zinc-blende BP, beryllium on the boron site, charge state -1 by r2SCAN → on-site force constant of Be (in any direction) 16.1 eV/Å²
ZnSe, beryllium on the zinc site, charge-neutral by r2SCAN (remark: a lower structure may have been missed; this charge state may not be the stable one) → on-site force constant of Be (in any direction) 6.0 eV/Å²
3C-SiC, beryllium on the carbon site, q = +4, off-site relaxation to a geometry resembling Be_i + neighboring vacancy by r2SCAN → on-site force constant of Be (softest direction) 9.1 eV/Å², on-site force constant of Be (intermediate direction) 12.7 eV/Å², on-site force constant of Be (stiffest direction) 12.7 eV/Å²
zinc-blende AlAs (F-43m), Be on Al's site, charge -1 by HSE06 → on-site force constant of Be (in any direction) 6.8 eV/Å²
InP, beryllium on the indium site, charge state -1 by HSE06 → on-site force constant of Be (in any direction) 6.0 eV/Å²